First-principles data

| Crystal | Case | Method | Remark | Result |
|---|---|---|---|---|
| dissociation of adsorbed MoOF4 into adsorbed MoF4 and O on O-precovered Mo(110) (10.7 O atoms per nm²) | cell cross-section 1.12 nm^2 | RPBE//rev-vdW-DF2 | the layer rearranges into a higher form than its reference, and a lower one may exist; an adsorbed state may be short-lived; the layer has a lower arrangement that the search missed; the reactant is unbound in this method, so this means little | activation barrier from the adsorbed reactant 1.04 eV |
| formation of cyclo[C(O)CCCHCHCH]* and H* from cyclo[C(O)CCHCHCHCH]* on the Ir(100) facet | - | rev-vdW-DF2 | this method missed its lab check | activation barrier from the adsorbed reactant 0.56 eV |
| H2(ad) → 2 H(ad) on the MeCp-precovered Ru(0001) surface, 2.5 MeCp per nm² | cell cross-section 1.59 nm^2 | RPBE//rev-vdW-DF2 | an adsorbed state may be short-lived | activation barrier from the adsorbed reactant 0.00 eV |
| reaction Rh(C2H4)2(acac)* → Rh(CH3C(O)CHC(CH2)O)(C2H4)2* + H* on Rh(211) precovered with 5.6 Al per nm² | 1.78 nm² cell, acac: acetylacetonate | rev-vdW-DF2 | this method missed its lab check on clean surfaces' barriers; it may split as it lands | activation barrier from the adsorbed reactant 0.37 eV |
| reaction Al(N(CH3)2)(dmap)* → Al(dmap)* + N(CH3)2* on Al-terminated NiAl(100) | dmap: 1-dimethylamino-2-propoxide | RPBE//rev-vdW-DF2 | - | activation barrier from the adsorbed reactant 0.59 eV |
| adsorbed CoH(PF3)4 splitting into adsorbed CoH(PF3)3 and adsorbed PF3 on the Si-terminated (111) facet of CoSi2, precovered with 4.0 CH3 nm⁻² | cell cross-section 1.49 nm^2 | optB88-vdW//rev-vdW-DF2 | the same calculation in rev-vdW-DF2 missed its lab check on clean surfaces' barriers; the barrier may be too high, as the path starts above the reactants' lowest state; the layer rearranges into a higher form than its reference, and a lower one may exist | activation barrier from the adsorbed reactant 1.81 eV; energy of the transition state relative to the gas-phase reactant 0.98 eV; energy of the transition state less that on the clean surface, both relative to the gas 0.18 eV |
| Ti(CH3)Cl3* → Ti(CH2)Cl3* + H* step on Si-terminated C54-TiSi2(111) at an H precoverage of 17.6 nm⁻² | cell cross-section 1.36 nm^2 | RPBE//rev-vdW-DF2 | the surface itself rearranges; the layer rearranges into a higher form than its reference, and a lower one may exist; it may split as it lands; the layer has a lower arrangement that the search missed; the search may have missed a lower arrangement of the layer; may include a further rebuilding of the surface; the reactant is unbound in this method, so this means little | activation barrier from the adsorbed reactant 1.53 eV |
| Al(N(CH3)2)I2(ads) → AlI2(ads) + N(CH3)2(ads) on D0₂₃ ZrAl3(110) (Al-terminated) | - | r2SCAN+rVV10//rev-vdW-DF2 | the same calculation in rev-vdW-DF2 missed its lab check | activation barrier from the adsorbed reactant 0.73 eV; energy of the transition state relative to the gas-phase reactant -2.23 eV |
| RuF5* dissociation into RuF4* and F* on Al-terminated RuAl(100) with 22.3 preadsorbed Ru atoms per nm² | cell cross-section 1.07 nm^2 | r2SCAN+rVV10//rev-vdW-DF2 | the same calculation in rev-vdW-DF2 missed its lab check on clean surfaces' barriers; the layer rearranges into a lower form than its reference; an adsorbed state may be short-lived; it may split as it lands; the layer has a lower arrangement that the search missed; may include the slab's own magnetism; counts from the reactant's rearranged layer; the layer is metastable; further bonds break past the saddle | activation barrier from the adsorbed reactant 0.88 eV |
| reaction AlCl* → Al* + Cl* on Al/Rh-terminated RhAl(110) precovered with 4.9 AlCl per nm² | cell cross-section 1.01 nm^2 | optB88-vdW//rev-vdW-DF2 | the same calculation in rev-vdW-DF2 missed its lab check on clean surfaces' barriers; the barrier may be too high, as the path starts above the reactants' lowest state | activation barrier from the adsorbed reactant 1.83 eV; energy of the transition state less that on the clean surface, both relative to the gas 1.06 eV |
| reaction TiCpCl3* → Ti(cyclo[CCHCHCHCH])Cl3* + H* on Al-terminated γ-TiAl(110) precovered with 3.7 CH3CH(CH2)CH3 per nm² | cell cross-section 1.37 nm^2 | rev-vdW-DF2 | this method missed its lab check on clean surfaces' barriers; the surface itself rearranges; the layer rearranges into a higher form than its reference, and a lower one may exist; may include a further rebuilding of the surface | activation barrier from the adsorbed reactant 1.82 eV; energy of the transition state relative to the gas-phase reactant 1.31 eV |
| reaction Si2Cl6* → 2 SiCl3* on Si-terminated IrSi(011) (axes b < a < c) precovered with 7.6 Cl per nm² | cell cross-section 1.57 nm^2 | optB88-vdW//rev-vdW-DF2 | the same calculation in rev-vdW-DF2 missed its lab check on clean surfaces' barriers; the layer rearranges into a higher form than its reference, and a lower one may exist; only an estimate, as no saddle converged | activation barrier from the adsorbed reactant 3.39 eV; energy of the transition state relative to the gas-phase reactant 2.78 eV |
| SiBr3Cl* → SiBr2Cl* + Br* on the Si-terminated (10-11) surface of hexagonal MoSi2 | - | RPBE//rev-vdW-DF2 | the surface itself rearranges; the reactant is unbound in this method, so this means little | activation barrier from the adsorbed reactant 0.89 eV |
| the reaction CH3O* → HCHO* + H* on Al-terminated Ni2Al3(10-11) | - | optB88-vdW//rev-vdW-DF2 | the same calculation in rev-vdW-DF2 missed its lab check; the saddle is mainly another motion than the bond's breaking | activation barrier from the adsorbed reactant 1.59 eV |
| dissociation of SiF4* into SiF3* and F* on the Si-terminated (112) surface of tetragonal WSi2 precovered with 9.6 F atoms/nm² | cell cross-section 1.24 nm^2 | rev-vdW-DF2 | this method missed its lab check on clean surfaces' barriers; the surface itself rearranges; may include a further rebuilding of the surface | activation barrier from the adsorbed reactant 2.29 eV; energy of the transition state relative to the gas-phase reactant 1.98 eV; energy of the transition state less that on the clean surface, both relative to the gas 1.30 eV |
| reaction AlH* → Al* + H* on Al/Cu-terminated θ-CuAl2(101) | - | r2SCAN+rVV10//rev-vdW-DF2 | the same calculation in rev-vdW-DF2 missed its lab check | activation barrier from the adsorbed reactant 0.32 eV |